Crystal & Functional & Valence band offset ΔE$_v$ (positive if lower in the substrate) [eV] & Conduction band offset ΔE$_c$ (positive if lower in the substrate) [eV] \\
\hline
Fm-3m ScN(100) on R-3m MgCN2(01-12) & r²SCAN+rVV10 with HSE06 band edges & 2.08 & -2.03 \\